Computed values

With PBEsol on r²SCAN geometries, we obtain for Ge_Ni substitutional defect in amorphous Ni₅₀Zr₅₀ (mean of the per-site values) (remark: the same calculation in r2SCAN missed its lab check; a learned potential made the glass; only 2 sites gave a value; sites were chosen for an easy hop of the host's atom) a vacancy-mechanism activation energy referenced to Ni self-diffusion, ΔEm − Eb with Eb positive for attraction of 0.09 eV. Calculations on Bi_Ni substitutional defect in amorphous Ni₆₀Nb₄₀ (mean of the per-site values) with RPBE on r²SCAN geometries (remark: the same calculation in r2SCAN missed its lab check; a learned potential made the glass; only 1 site gave a value; sites were chosen for an easy hop of the host's atom) yield a vacancy-mechanism activation energy referenced to Ni self-diffusion, ΔEm − Eb with Eb positive for attraction of -0.58 eV. Calculations on Y_Ni substitutional defect in amorphous Ni₅₀Zr₅₀ (mean of the per-site values) with PBEsol on r²SCAN geometries (remark: the same calculation in r2SCAN missed its lab check; a learned potential made the glass; only 1 site gave a value; sites were chosen for an easy hop of the host's atom) yield a vacancy-mechanism activation energy referenced to Ni self-diffusion, ΔEm − Eb with Eb positive for attraction of -0.53 eV.